{"compound": "Pt2Mo", "space_group": "Cmcm", "system": "neutral molybdenum vacancy (V(Mo)), 36-atom cell", "method": "r²SCAN+rVV10", "density of states within about 0.4 eV of the Fermi level [states/eV per atom]": 0.619}